formula; space group; system; method; remark; result
β-cristobalite-type GeO₂ (110); I-42d; 7.2 Å film; SCAN; -; electron affinity (EA) 5.60 eV
Sn₃CdSe₄ (10-10); R-3m; 3.6 Å film; WC; -; ionization potential (IP) 4.51 eV
Sn₂RbKO₃; R-3m; -; GGA-PBEsol; -; electron effective mass 0.27 m₀
NbZrHf₂N₄; I-4m2; neutral missing nitrogen atom (next to 3 Hf, 1 Nb and 2 Zr), 32-atom cell, from the pure elements; GGA-PBEsol; doubtful; defect formation enthalpy ΔH_f 3.03 eV
MnTiO₄; P2/c; neutral missing manganese atom, 24-atom cell; DFT-LDA; not the ground state; "total spin magnetic moment of the cell 5 μB; highest spin moment of any atom 2.362 μB"
Zn₄Pt₂La; P4₂/mnm; neutral missing zinc atom, 28-atom cell; GGA-PBEsol; -; DOS within ~0.4 eV of E_F 0.407 states/eV per atom
MgCd3S3Se; P1; Cu substituting for Cd (next to 3 S and 1 Se), 1 in 12; GGA-PBEsol; -; substitutional energy 1.50 eV
RhO₂ (111); Pa-3; 8.3 Å film; SevenNet-l3i5 (machine-learned potential); -; specific surface energy 1.32 J m⁻²
La₂S₃; C2/m; neutral missing sulfur atom (site 2 of 2), 30-atom cell; Hartree-Fock; doubtful; total spin magnetic moment of the cell 2 μB
β-OsP₄ (001); P-1; 18.7 Å film; HSE06 hybrid DFT; -; electron affinity (EA) 4.37 eV
CdAg₂GeS₄; Pna2₁; lead substituting for germanium, 1 in 4; PBEsol+D3; doubtful: it includes the strain energy of another functional's geometry; substitutional energy 1.17 eV
Ag₃PSe₄; Pmn2₁; molybdenum substituting for silver (site 2 of 2), 1 in 12; HSE06 hybrid DFT; -; "calculated maximum bandgap in the neighbourhood of the Fermi energy 0.394 eV; calculated energy gap between occupied and unoccupied states 0.000 eV"
Sn₄HfSSe₉; Cm; 2D sheet, 1 layer; HSE06+D3; doubtful; ionization potential (IP) 6.44 eV
PdNb2Se5S; Cm; -; r2SCAN+D3(BJ); -; "D_calc 6.133 g cm⁻³; mean nearest-neighbor separation 2.498 Å; a-axis lattice constant 12.50 Å; b lattice parameter 3.361 Å; lattice parameter c 10.37 Å; lattice parameter β (conventional cell) 116.6 degrees"
Sc3C; Immm; -; PET-OMAD-S (machine-learned potential); -; bulk modulus B_0 69 GPa
GaCu₂Pt₅ (100); Pbam; 5.4 Å film; r2SCAN+SOC; -; work function 5.06 eV
Sn₄In₂NiSc₂ (110); Cmmm; 12.4 Å film; GGA-PBEsol; -; work function 4.07 eV
Pd8Au3; C2/m; (001) surface, 9.7 Å film; HSE06 hybrid DFT; -; calculated bandgap 0.00 eV
SnAuCu (100); I4/mmm; 6.1 Å film; HSE06 hybrid DFT; doubtful; DOS within ~0.2 eV of E_F 0.309 states/eV per atom
CoTiAs (010); Pnma; 3.7 Å film; DFT-LDA; -; work function 4.44 eV
HfZrS2Se2; Pm; sheet, 1 layer; optB88-vdW; -; harmonic mean of the directional hole effective masses 0.211 m₀
Zn₂Au₂Ti (001); Cmcm; 6.5 Å film; rev-vdW-DF2; doubtful: it includes the strain energy of another functional's geometry; specific surface energy 1.40 J m⁻²
Ti6Ge2Si; P31m; Sb substituting for Si, 1 in 6; r2SCAN+SOC; -; DOS within ~0.4 eV of E_F 0.633 states/eV per atom
HfZr2Cu; P4/mmm; (110) surface, 8.9 Å film; r2SCAN meta-GGA; -; "mean nearest-neighbor separation 2.774 Å; film thickness t from the outermost nuclear positions 6.695 Å; separation of the closest pair of atoms 2.683 Å"